DFT results

## hydroxylated m-HfO2(-111) surface (OH coverage: 2.3 nm⁻² terminal, 2.3 nm⁻² bridging), band of the O-H stretch of hydrogen-bonded OH bonded to two Hf (2 modes per cell) at the reacting site before the step O-H* + Si(nPr)Cl3 → O-Si(nPr)Cl2* + HCl, lateral cell size 1.3 nm²
r2SCAN+rVV10 results
remark: not checked against measurements
infrared band strength per cell for out-of-plane polarisation: 75 km/mol

## surface-hydroxylated α-Al2O3(0001) with bridge-bonded OH at an areal density of 15.3 nm⁻², band of the symmetric N-C stretch of CH3 bonded to N (mixed with the bend of OH bonded to two Al; rock of CH3 bonded to N; one mode per cell) at the reacting site after the step O-H* + SiMe2(NMe2)2 → O-SiMe2(NMe2)* + HNMe2, lateral cell size 1.4 nm²
rev-vdW-DF2 results
remark: not checked against measurements; the product may have lower forms
infrared band strength per cell for out-of-plane polarisation: 22 km/mol

## bare Ru(0001), band of the skeletal bend at N bonded to two C and two Ru (mixed with the antisymmetric Ru-N stretch of N bonded to two C and two Ru; the 2nd highest in wavenumber of 3 such; one mode per cell) at the reacting site before the step NMe2* → NMe* + CH3* (earlier: NMe2 is adsorbed alone), 1.0 nm² cell
r2SCAN+rVV10 results
remark: not checked against measurements
infrared band strength per cell for out-of-plane polarisation: 0.0 km/mol

## hydroxylated α-cristobalite SiO2(101) (single silanols, 4.9 OH/nm²), band of the rock of CH3 bonded to Si (mixed with the antisymmetric Si-C stretch of CH3 bonded to Si; the 3rd highest in wavenumber of 3 such; one mode per cell) at the reacting site after the step O-H* + SiMe3(OEt) → O-SiMe2(OEt)* + CH4, lateral cell size 1.6 nm²
r2SCAN+rVV10 results
remark: not checked against measurements; the product may have lower forms
infrared band strength per cell for out-of-plane polarisation: 0.0 km/mol

## β-Si3N4(0001) with 6.0 NH2 and 6.0 NH per nm², band of the antisymmetric deformation of CH3 bonded to O (mixed with the antisymmetric deformation of CH3 bonded to C; 2 modes per cell) at the reacting site after the step N-H* + Hf(MeCp)2Me(OMe) → N-Hf(MeCp)2(OMe)* + CH4, 1.5 nm² cell
PBEsol results
remark: not checked against measurements; the product may have lower forms
infrared band strength per cell for out-of-plane polarisation: 4.0 km/mol

## silicon (001) (clean, 2x1 reconstruction), band of the Si-H stretch of SiH bonded to Ge and two Si (one mode per cell) at the reacting site after the step Ge2H6(g) → Ge2H5* + H* (at the two atoms of one dimer (bare Si and bare Ge)), lateral cell size 2.4 nm²
PBEsol results
remark: not checked against measurements; the product may have lower forms; rough, from few k-points
total in-plane IR intensity per cell (both components added): 14 km/mol

## AlN(10-10) fully covered with Al–OH and N–H groups (one adsorbate per top-layer Al or N), band of the Al-O stretch of OH bonded to Al (mixed with the bend of OH bonded to Al; motion of the slab's own bonds; 4 modes per cell) at the reacting site before the step O-H* + MoO2Cl2 → O-MoO2Cl* + HCl, lateral cell size 0.9 nm²
r2SCAN+rVV10 results
remark: not checked against measurements
infrared band strength per cell for out-of-plane polarisation: 280 km/mol

## bare Mo(110), band of the antisymmetric N-H stretch of NH2 bonded to two Mo (2 modes per cell) at the reacting site after the step N2H4 → NH2* + NH2* (N2H4 dissociates at its N-N bond), 1.1 nm² cell
r2SCAN+rVV10 results
remark: not checked against measurements; the product may have lower forms
infrared band strength per cell for out-of-plane polarisation: 1.0 km/mol

## fully passivated Ge(100)-2×1 with one SH on each dimer atom along one side of the row and one H on each along the other, band of the bend of SH bonded to Ge (the higher in wavenumber of 2 such; one mode per cell) at the reacting site before the step S-H* + HfCl4 → S-HfCl3* + HCl, lateral cell size 1.3 nm²
PBEsol results
remark: not checked against measurements; rough, from few k-points
total in-plane IR intensity per cell (both components added): 130 km/mol

## adsorbate-free TiN(100), band of the antisymmetric Hf-Cl stretch of Cl bonded to Hf and Ti (one mode per cell) at the reacting site after the step HfCl4 → HfCl3* + Cl*, lateral cell size 1.2 nm²
rev-vdW-DF2 results
remark: not checked against measurements; the product may have lower forms
infrared band strength per cell for out-of-plane polarisation: 0.2 km/mol

## bare β-Ga2O3(010), band of the antisymmetric deformation of CH3 bonded to Si (mixed with the umbrella of CH3 bonded to N; 6 modes per cell) at the reacting site after the step SiMe3(NMe2) → SiMe3* + NMe2*, 1.4 nm² cell
PBEsol results
remark: not checked against measurements; the product may have lower forms; rough, from few k-points
total in-plane IR intensity per cell (both components added): 26 km/mol

## θ-TaN(0001), with a full layer of NH in the places of the next N, band of the bend of NH bonded to three Ta (the 3rd highest in wavenumber of 3 such; 11 modes per cell), lateral cell size 0.9 nm²
PBEsol results
remark: not checked against measurements; this method's intensities are noisy here, and weak ones by twofold or more; an idealized termination
infrared band strength per cell for out-of-plane polarisation: 0.2 km/mol